At the RPBE//rev-vdW-DF2 level, *Ru(CH2CHCHCH2)(CO)3 → *Ru(CH2CHCHCH2)(CO)2 + *CO on Ru(0001) (CO precoverage 7.5 nm⁻²) (1.59 nm² cell) (remark: the saddle has no imaginary mode on a rigid slab; it binds differently on the clean surface; the top lies below the separated reactants or products) shows a ΔEa,app (covered − clean), with gas-phase reference states of 1.67 eV.